formula; space group; system; functional; remark; result
the gas-phase protolysis RhH2F4 + H2 → RhH3F3 + HF; -; -; r2SCAN-D4//ωB97X-D3(BJ); "the same calculation in ωB97M-V missed its lab check on transition metals' reaction enthalpies; a species has a lower, rearranged form; a species is a high-lying quartet, not what would really form"; enthalpy change of the reaction at 298 K -120.8 kJ mol⁻¹
the gas-phase abstraction Sc(MeCp)3 + CH3 → Sc(cyclo[C(CH2)CHCHCHCH])(MeCp)2 + CH4; -; -; PW6B95-D3(BJ)//ωB97X-D3(BJ); the same calculation in ωB97M-V missed its lab check on activation energies; activation enthalpy ΔH‡ at 298 K for the doublet pathway from isolated reactants 25.6 kJ mol⁻¹
amorphous HfO2 between TaN(001) electrodes with 4.8 more O per nm²; -; "N atom (bonded to 5 Ta at 2.11 to 2.28 Å; 2.5 Å from the defect's centre; in the electrode's outer plane) at interstitial O (1.9 Å into the amorphous HfO2 from the electrode's outer plane) in a stack"; PBEsol ΔSCF on r2SCAN geometries; "atoms' shifts narrowly missed their lab check; one small model of the interface; the stack has a lower, rebuilt form; includes a wider rearrangement of the stack"; "N 1s core-electron binding energy (CEBE) from the Fermi level, with one-line calibration to experiment 397.83 eV; shift in the nitrogen 1s binding energy from its average in the interior of the electrode in the structure without the defect -0.47 eV; ΔE_init(N 1s) relative to the mean binding energy inside the electrode of the defect-free cell -0.53 eV; final-state contribution to the N 1s core-level shift relative to the mean line inside the electrode without the defect 0.06 eV"
ordered Ga0.875Al0.125As; No. 216; Re_Al, atomically ordered alloy; HSE06 hybrid DFT; -; "highest stable charge state 1 e; lowest stable charge state q 0.00 e"
hydroxylated wurtzite ZnO(10-10), with 3.0 terminal OH, 3.0 bridging OH and 3.0 H2O per nm²; -; "Cl atom (in Cl5Si2; bonded to Si; one of 5 alike) of the adsorbed product of the step O-H* + Si2Cl6 → O-Si(SiCl3)Cl2* + HCl (SiCl3 = trichlorosilyl), coverage 0.75 per nm²"; PBEsol ΔSCF on r2SCAN+rVV10 geometries; "its lab check passed, but had no case like this; the product may have lower forms"; Cl 2p3/2 binding energy (referenced to the vacuum level of the adsorbate-free surface, calibrated to one measured line) 204.85 eV
Sb/β-Mo2N(001) (single adatom, clean surface); -; -; rev-vdW-DF2; not checked against measurements; atomic adsorption energy with respect to the isolated atom (negative means binding) -4.675 eV
rutile O2Sn; No. 136; Cd_Sn, charge -1, spin 1/2, about C2h symmetry, nucleus: Sn with 6 O at 1.98 to 2.08 Å, 3.89 Å from the atom with the most spin, mean of 2 alike; DD-PBE0 on HSE06 geometries; the isotropic part lacks core polarization; "isotropic ¹¹⁹Sn hyperfine coupling constant A_iso 33.4 MHz; anisotropic part (A∥ − a)/2 of the ¹¹⁹Sn hyperfine interaction -0.30 MHz"
substitutional Si on the Se site in freestanding GaSe monolayer; -; -; rev-vdW-DF2; such values missed their lab check; "(2+/+) charge transition level above the VBM -1.01 eV; (2+/+) charge transition level below the CBM 2.87 eV; (+2/+1) transition level referenced to vacuum -7.03 eV; (+/0) charge transition level above the VBM -0.19 eV; (+/0) charge transition level below the CBM 2.05 eV; (+1/0) transition level referenced to vacuum -6.21 eV"
α-Al2O3; -; (La_Al + Cu_i) complex, charge 0, spin 1/2, about C1 symmetry, nucleus: La with 9 O at 2.15 to 2.95 Å, part of the defect, 2.78 Å from the atom with the most spin; DD-PBE0 on HSE06 geometries; this charge is never the stable one; spin density integrated over the atom's Voronoi cell 0.080 electrons
bond-breaking step Rh(CH2CHCH2)3* → Rh(CH2CHCH2)2(CH2CHCH)* + hydrogen adatom on rhodium (111) with a preadsorbed CO density of 7.6 nm⁻²; -; simulation cell of 1.57 nm² in the surface plane; harmonic transition-state theory on r2SCAN+rVV10//rev-vdW-DF2; "the same calculation in rev-vdW-DF2 missed its lab check on clean surfaces' barriers; any barrier to entering the layer is left out; the slab's lower magnetic state isn't used; may be too fast, as any rise to the separated fragments isn't counted"; common logarithm of the reaction probability per surface collision from the gas phase at 300 °C, layer blocking not included 0.0
Mg-Hf co-doped wurtzite AlN with 8.33% Mg and 8.33% Hf on the cation sites; -; (0001)-oriented film at +3% epitaxial strain, biaxial, one Al40Mg4Hf4N48 special quasirandom structure, uniform switching through the hexagonal layered (h-BN-type) phase; DFT (PBEsol); "the same calculation in r2SCAN+rVV10 missed its lab check; real films switch at far lower fields"; "Ec,int from the path's maximum slope, forward direction 13.0 MV/cm; homogeneous-switching coercive field from the path's steepest slope, backward 12.8 MV/cm"
reactant complex of the gas-phase ligand exchange Cu(P(CH3)3)Cp + Al(CH3)3 → Cu(P(CH3)3)(CH3) + Al(CH3)2Cp; -; multiplicity = 1; ωB97X-D3(BJ); -; "aluminum–carbon distance for the bond that the reaction forms 2.88 Å; Al-C Mayer bond order (bond formed by the reaction) 0.28"
Si3Ge (P-4m2) doped with boron to 1.9×10²⁰ cm⁻³ (0.521% of the silicon sites); -; ordered alloy, periodic array of neutral dopants, site next to 4 Si, undoped r2SCAN lattice, site symmetry -42m, no SOC; r2SCAN meta-GGA; "not checked against measurements; another form is close in energy, and other methods may prefer it"; "ΔE_VBM (doped minus undoped, host cores aligned) 0.026 eV; remaining spectral weight at the top of the valence band 99 %; B character of the VBM 0.8 %; dopant-induced CB edge shift (host-core reference) 0.008 eV; Bloch character retained by the conduction band edge 100 %; B character of the CBM 0.0 %"
a-Ga2O3; -; "Ga atom (neighbours O at 1.88, 1.94, 1.96 and 2.11 Å; H at 1.59 Å; nearest metal Ga at 2.88 Å; 1.59 Å from the defect) at an O vacancy holding one H (charge -1; as H on metal; the missing O was bonded to 3 Ga; nearest metals Ga at 1.5 Å, Ga at 1.7 Å, Ga at 2.0 Å, Ga at 3.1 Å and Ga at 3.3 Å)"; HSE06 on r2SCAN geometries; "such values missed their lab check; a learned potential made the glass; metals trap two of the electrons"; "⁷¹Ga quadrupole coupling C_Q (eQV_zz/h) -22.0 MHz; electric-field-gradient (EFG) asymmetry η 0.27"
alpha-quartz GeO2; P3121; S on O's site, charge +1, spin 1/2, about C1 symmetry, nucleus: O with 2 Ge at 1.75 to 1.76 Å, 2.94 Å from the atom with the most spin; HSE06 hybrid DFT; a lower, rearranged state exists; "isotropic ¹⁷O HFCC -22.6 MHz; ¹⁷O anisotropic HFCC A_aniso (A∥ = A_iso + 2A_aniso) -6.10 MHz; ¹⁷O nuclear quadrupole coupling e²Qq/h -7.23 MHz; EFG asymmetry (Vxx − Vyy)/Vzz 0.73; spin density integrated over the atom's Voronoi cell 0.040 electrons; spin-up minus spin-down s occupation in the atom's PAW sphere 0.003 electrons"
TaCl5/Al3Ta(110) (Al-terminated, Al precoverage 17.2 nm⁻²); -; simulation cell of 1.4 nm² in the surface plane; rev-vdW-DF2; an adsorbed state may be short-lived; "net charge of the adsorbed species by Bader analysis -1.87 e; work function shift upon adsorption 0.76 eV; harmonic ν_max of the adsorbate 312 1/cm"